Computed values

step in which adsorbed CH₂CH and adsorbed O react to give adsorbed CH₂C and adsorbed OH on Ru(101̄1) by optB88-vdW//rev-vdW-DF2 (remark: not checked against measurements) -> energy change of the surface reaction, each species adsorbed on its own -0.01 eV
the reaction MoO2Cl2* + Si* → MoO2Cl* + SiCl* on Mo(321) by rev-vdW-DF2 (remark: this method puts whole depositions too far uphill) -> energy change of the surface reaction, each species adsorbed on its own 0.73 eV